Q: What does PBEsol on r²SCAN+rVV10 geometries give for Y substituting for Hf at the 180° domain wall on (010) in ferroelectric orthorhombic (Pca2_1) HfO2 (with the tetragonal pattern kept and the polar layers in register, at -1% biaxial strain across the polar axis, charge -1, defect at (0, 0, 0) of the non-polar parent's cell, one defect per 53 Å² of wall, wall moving with oxygen staying in its cation tetrahedron) (remark: not checked against measurements; uncorrected for its images' field, which can attract the wall)?
A: The overall activation energy for the domain wall to cross the defect, easier direction is 0.406 eV and the overall DW propagation barrier across the defect site (harder direction) is 0.510 eV.

Q: What does HSE06 on r²SCAN+rVV10 geometries give for Sc in place of Al paired with Sc in place of Al at the 180° domain wall on (21-30) in wurtzite AlN (an IDB* with a kink every 2½ cells, whose step moves those kinks, charge 0, defect at (0.333, 0.667, 0) and (-0.667, -0.333, 0) of the non-polar parent's cell, one defect per 82 Å² of wall) (remark: not checked against measurements)?
A: The overall activation energy for the domain wall to cross the defect, easier direction is 1.101 eV, the overall DW propagation barrier across the defect site (harder direction) is 1.114 eV and the clean-wall barrier for an equal wall area is 1.011 eV.

Task: estimate the r²SCAN on r²SCAN+rVV10 geometries result for Sc in place of Ga paired with O in place of N at the 180° domain wall on (21-30) in wurtzite GaN (an IDB* with a kink every 2½ cells, whose step moves those kinks, charge +1, defect at (0.333, 0.667, 0) and (-0.333, 0.333, 0) of the non-polar parent's cell, one defect per 87 Å² of wall) (remark: not checked against measurements; uncorrected for its images' field, which can attract the wall).
Answer: overall activation energy for the domain wall to cross the defect, easier direction 1.425 eV and overall DW propagation barrier across the defect site (harder direction) 1.449 eV

Q: What does HSE06 on r²SCAN+rVV10 geometries give for Mn in place of Ti paired with a vacancy of O at the 180° domain wall on (100) in tetragonal PbTiO3 (with a and b clamped to SrTiO3, charge 0, defect at (0.5, 0.5, 0.5) and (0.5, 0.5, 0) of the non-polar parent's cell, one defect per 65 Å² of wall, wall moving held flat) (remark: not checked against measurements; the defect partly reverses its neighbours; the wall slides freely from some places; may not be converged with the cell's length)?
A: The overall activation energy for the domain wall to cross the defect, easier direction is 0.516 eV and the overall DW propagation barrier across the defect site (harder direction) is 0.774 eV.

Task: estimate the LDA on r²SCAN+rVV10 geometries result for substitutional La on the Hf site at the 90° head-to-tail (011) domain wall of orthorhombic Pca2_1 HfO2 (b↔c twin, twin operation (a,c,b), charge state -1, defect at (0.5, 0.5, 0) in the nonpolar parent cell, wall area 74 Å² per defect, O atoms remain in their cation tetrahedra during wall motion) (remark: not checked against measurements; the periodic cell distorts the wall's potential step; the wall slides freely from some places; uncorrected for its images' field, which can attract the wall).
Answer: overall activation energy for the domain wall to cross the defect, easier direction 0.508 eV and overall DW propagation barrier across the defect site (harder direction) 0.580 eV

Q: What does r²SCAN on r²SCAN+rVV10 geometries give for an Y_Hf + V_O complex at the (010)-plane 180° domain wall in Pca2₁ orthorhombic Hf0.5Zr0.5O2 (unchanged tetragonal pattern, no offset of the polar layers, alternating (001) cation layers, defect complex of charge +1 at (0, 0, 0) and (-0.25, -0.25, 0.25) in the nonpolar parent's unit cell, 3-coordinated O site, one complex per 53 Å² of domain wall, wall propagating by O shifts within the same cation tetrahedron) (remark: not checked against measurements; the wall slides freely from some places; only estimated from the clean wall's barrier; uncorrected for its images' field, which can attract the wall)?
A: The overall activation energy for the domain wall to cross the defect, easier direction is 1.230 eV and the overall DW propagation barrier across the defect site (harder direction) is 1.305 eV.

Q: What does r²SCAN+rVV10 give for Fe in place of Ti paired with a vacancy of O at the head-to-tail 90° domain wall on (101) in tetragonal PbTiO3 (charge +1, defect at (0.5, 0.5, 0.5) and (0.5, 0, 0.5) of the non-polar parent's cell, one defect per 89 Å² of wall) (remark: not checked against measurements; the periodic cell distorts the wall's potential step; uncorrected for its images' field, which can attract the wall; a lower bound)?
A: The overall activation energy for the domain wall to cross the defect, easier direction is 0.306 eV and the overall DW propagation barrier across the defect site (harder direction) is 0.364 eV.

Task: estimate the HSE06 on r²SCAN+rVV10 geometries result for Al in place of Hf paired with a vacancy of O at the head-to-tail 90° domain wall on (011) in polar orthorhombic (Pca21) HfO2 (a twin that exchanges b and c, by the operation (a,c,b), charge +1, defect at (0, 0, 0) and (0.25, -0.25, -0.25) of the non-polar parent's cell, 3-fold O site, one defect per 74 Å² of wall, wall moving with oxygen staying in its cation tetrahedron) (remark: not checked against measurements; the periodic cell distorts the wall's potential step; the wall slides freely from some places; only estimated from the clean wall's barrier; uncorrected for its images' field, which can attract the wall).
Answer: overall activation energy for the domain wall to cross the defect, easier direction 0.922 eV and overall DW propagation barrier across the defect site (harder direction) 0.923 eV